Computed values

According to GGA-PBE, Va(O)⁰ in spinel cadmium indate (#227) (28-atom cell, from the pure elements) has an E_f of 3.50 eV. According to GGA-PBEsol, a (110) slab of CuNi2Ir (#47) (4.2 Å film) has a surface formation energy of 2.24 J/m2. At the GGA-PBE level, the (10-10) surface of HfN (P63/mmc) (8.2 Å film) shows a surface formation energy of 2.03 J/m2. At the GGA-PBE level, a (010) slab of güggenite (Cu2MgO3) (9.5 Å film) shows a WF of 5.44 eV. According to PBEsol+D3, a 2D sheet of Sb2Te3 (antimony(III) telluride) (#62) (2 layers) (remark: doubtful) has an average electron effective mass of 0.15 mₑ. At the optB88-vdW level, In substituting for Ge (site 2 of 2) in SnPbGe2Se4 (Pm) (under +2.25% of biaxial strain in the (001) plane (on the ordered crystal's own axes), 1 in 8) (remark: doubtful) shows a theoretical largest energy gap near the Fermi level of 0.745 eV. According to PET-OMat-S (machine-learned potential), a (100) slab of AlGa2PAs2 (#119) (5.9 Å film) has a surface formation energy of 0.70 J/m2. According to SevenNet-l3i5 (machine-learned potential), a (100) slab of Al2Ga3P4As (#44) (5.9 Å film) has a surface formation energy of 0.80 J/m2. According to GGA-PBE, BiSbSeTe2 (#8) has a minimum nearest-neighbour distance of 2.785 Å. At the DFT-LDA level, a (11-20) slab of Na6SbBi (#187) (10.7 Å film) shows an ionisation energy of 3.70 eV. According to r²SCAN+D3(BJ), Ba(K) in KRbH2 (#166) (1 in 7) (remark: doubtful: it includes the strain energy of another functional's geometry) has a substitution energy E_sub of 0.42 eV. At the rev-vdW-DF2 level, a 2D sheet of PtSnSe4 (#12) (1 layer) shows a theoretical Eg^dir of 1.182 eV. At the MACE-MPA-0 (machine-learned potential) level, the (10-10) surface of TaN (P-62m) (10.5 Å film) shows a surface formation energy of 2.67 J/m2. At the GGA-PBEsol level, a (11-20) slab of InScN2 (#166) (9.9 Å film) shows an ionisation energy of 4.33 eV. At the r²SCAN+rVV10 level, a 2D sheet of ScSbSeTe2 (#160) (2 layers) shows a theoretical energy band gap of 0.00 eV. At the GGA-PBEsol level, a (010)-cut slab of NiPdSi2 (about 12 Å thick (on the ordered crystal's own axes), with Pt for the outermost Pd) shows a DOS near EF (about ±0.2 eV) of 0.480 states/eV per atom. According to r²SCAN, WC (tungsten carbide) (#186) has a DOS near EF (about ±0.2 eV) of 0.234 states/eV per atom and an average Fermi velocity of 3.695 10⁵ m/s. At the HSE level, a (11-20) slab of CuPt-ordered In2PAs (10.6 Å film) shows a CBM depth below vacuum of 3.86 eV. According to SevenNet-l3i5+D3(BJ) (machine-learned potential), a neutral F interstitial in Al2S3 (R-3c) (30-atom cell, Al-rich) has an E_f of -1.38 eV. At the PET-MAD-S 1.6 (machine-learned potential) level, Zn(Ga) (next to 4 As) in Al2Ga3P3As2 (#8) (1 in 9) shows a substitution energy E_sub of 0.62 eV. At the GGA-PBE level, Ru2Si (Pnma) shows a DOS near EF (about ±0.4 eV) of 0.774 states/eV per atom. According to PBE+D3(BJ), a sheet of TiSnS4 (C2/m) (3 layers) has a cleaving energy of 0.43 J/m2. According to PBE+D3(BJ), a 2D sheet of bulk Janus 3R-MoSSe (1 layer) has an enthalpy of formation of -0.73 eV atom⁻¹. According to LAK, Va(Ca)⁰ in C15 Al2Ca (24-atom cell, Ca-rich) (remark: doubtful: it includes the strain energy of another functional's geometry) has an E_f of 2.26 eV. According to DFT-LDA, Va(N)⁰ (site 3 of 6) in Al3Ga2ScN6 (#8) (36-atom cell) (remark: doubtful: the moment doesn't fit the electron count, so bands are partly filled on this k-mesh) has a total magnetization of the cell of 0.571 μ_B and a highest spin magnetic moment among all atomic sites of 0.104 μ_B. According to PET-MAD-S 1.6 (machine-learned potential), a (110) slab of TiW2Ta2C5 (#139) (6.6 Å film) has a surface formation energy of 1.20 J/m2. At the PET-OMAD-S+D3(BJ) (machine-learned potential) level, CaSrAsBr (#123) shows a compression modulus of 39 GPa. According to HSE06@PBE, a (110)-cut slab of KCl (potassium chloride) (about 9 Å thick) has a theoretical Eg^dir of 5.689 eV. At the PBE+D3(BJ) level, VW3S8 (#187) shows a lattice parameter a of 3.151 Å and a cell parameter along the c axis of 23.96 Å. At the SCAN level, a neutral O vacancy (next to 1 Mg and 3 Zn) in MgZnO2 (Cm) (under -2% of biaxial strain in the (10-10) plane, 32-atom cell, from the pure elements) (remark: doubtful: it includes the strain energy of another functional's geometry) shows an E_f of 4.83 eV. According to PET-OMAD-S (machine-learned potential), a (001) slab of rock-salt aluminum nitride (8.1 Å film) has a surface formation energy of 1.50 J/m2. According to TASK, LiAlO2 (P3m1) has a theoretical largest energy gap near the Fermi level of 4.177 eV and a theoretical E_LUMO − E_HOMO of 4.177 eV.